When Hf₄ZrVN₄ [No. 8] is calculated with r2SCAN meta-GGA, the mean distance between the zirconium site and the 3 closest atoms is 2.194 angstrom.